Calculated properties

Ta2ZrNbSi3Ge (Pm, #6), 2 + 2 superlattice
functional: DFT (PBEsol)
formation energy: -0.4 eV/atom